At the HSE06 level, the V_N defect in c-boron nitride (charge +2, spin 1/2, about Td symmetry, nucleus: B with 3 N at 1.49 Å, with the most spin, mean of 4 alike) shows a ¹¹B quadrupolar coupling constant CQ of 3.65 MHz, an electric field gradient asymmetry parameter of 0.00, an atomic spin population (Voronoi partitioning) of 0.176 electrons, an integrated s spin density inside the atomic PAW sphere of 0.005 electrons and a Np↑ − Np↓ in the atom's PAW sphere of 0.066 electrons. At the r2SCAN on HSE06 geometries level, the B_Si–V_Si center in diamond cubic silicon (charge -1, spin 1, about C3v symmetry, nucleus: B with 3 Si at 2.04 Å, part of the defect, 4.16 Å from the atom with the most spin) shows a ¹¹B quadrupolar coupling constant CQ of 4.05 MHz and an atomic spin population (Voronoi partitioning) of -0.003 electrons. At the r2SCAN on HSE06 geometries level, B on Si's site next to interstitial Cu in alpha-quartz SiO2 in P3221 (charge +1, spin 1/2, about C1 symmetry, nucleus: B with 4 O at 1.39 to 1.59 Å and 1 Cu at 2.53 Å, part of the defect, 2.53 Å from the atom with the most spin) shows a ¹¹B quadrupolar coupling constant CQ of -1.74 MHz and an atomic spin population (Voronoi partitioning) of -0.003 electrons. According to r2SCAN on HSE06 geometries, B on C's site in 4H-SiC in P63mc (4H polytype, charge +1, spin 1, on the quasi-cubic site of C, about Cs symmetry, nucleus: B with 4 Si at 1.93 to 2.01 Å, part of the defect and with the most spin) (remark: the ground state is unsure) has a ¹¹B quadrupolar coupling constant CQ of -1.61 MHz and an atomic spin population (Voronoi partitioning) of 0.496 electrons.